First-principles data

formula	space group	system	theory	remark	work function [eV]
SnPdAuAg	#31	(100)-oriented surface, t_film = 4.7 Å	GGA-PBEsol	-	4.57
Cu2Ni	#225	(111)-oriented surface, t_film = 19.0 Å	vdW-DF-cx	-	5.15
RuGe	#221	(110)-oriented surface, t_film = 17.2 Å	GGA-PBEsol	-	4.89
niobium monophosphide	#109	(110)-oriented surface, t_film = 4.7 Å	PBEsol0	-	4.78
NbTa2HfO8	#44	(010)-oriented surface, t_film = 10.5 Å	GGA-PBE	-	3.32
TlPb	-	(11-20) film, about 10 Å thick ({110} on the underlying cubic axes)	DFT-LDA	-	4.03
Nb2Se3	#11	(010)-oriented surface, t_film = 3.4 Å	GGA-PBEsol	-	4.70
In2Bi2As3Br3	#8	two-dimensional structure, 3L	DFT-LDA	doubtful	5.32
dibarium nitride	#166	(10-11)-oriented surface, t_film = 16.8 Å	r²SCAN+D3(BJ)	-	2.08
vanadium aluminium carbide MAX phase	-	(11-20)-oriented surface, t_film = 4.3 Å	GGA-PBEsol	-	4.22
Al2CuCoRu2	#65	(100)-oriented surface, t_film = 4.1 Å	WC	-	4.47
LaMnSi2	Cmcm	(001) surface, 6.0 Å film	r²SCAN+rVV10	-	3.53
TiZrGe2Si2	#22	(110)-oriented surface, t_film = 6.6 Å	GGA-PBE	-	4.55
RuCoGaAl	P4mm	(110) surface, 4.2 Å film	GGA-PBE	-	4.69
CdGeSe3	#160	two-dimensional structure, 3L	GGA-PBE	doubtful	6.19
cupric selenide	#129	two-dimensional structure, 3L	rev-vdW-DF2	-	5.75